PET-OMat-S (machine-learned potential) predicts that orthorhombic MnCoSi in Pnma (+1% biaxial strain in the (001) plane) has an energy relative to the unstrained structure of 1.901 meV per atom and a mean in-plane normal stress in the tension-positive convention of 2.568 GPa.

HSE06 predicts that ordered BaZnGe0.5Sn0.5 in P-6m2 (-3% uniaxial deformation along [0001]) has a theoretical band gap Eg of 0.00 eV.

PBEsol+DMFT predicts that Ag2Li2MoO4 in C2/m has a largest persistent d-electron local moment in the paramagnet of 0.114 μB, a maximum equal-time d-shell moment of 1.581 μB and an effective mass enhancement of 1.108.

r2SCAN gives BaIrGa2 in Cmmm a volumetric mass density of 8.359 g/cc, a unit-cell parameter a of 4.408 angstrom, a unit cell dimension b of 18.85 angstrom, a cell length c of 4.486 angstrom and a minimum Ir–neighbor distance d_min of 2.528 angstrom.

HSE06 predicts that La3GeS2 in C2/m (atomic ordering with C2/m symmetry) has a theoretical band gap Eg of 0.00 eV.

OFR2 gives Co2AlSi in Fm-3m (opposite spins on successive (110) layers) a mean atomic volume of 10.7 Å³ per atom.

rev-vdW-DF2 gives WS3 in Pbcn (at 1.5 GPa) a theoretical direct gap Eg,dir of 0.753 eV.

PET-OMAD-S (machine-learned potential) gives ZrCoSi in Pnma ((100) in-plane biaxial strain of -1.5%) a mean atomic volume of 14.1 Å³ per atom.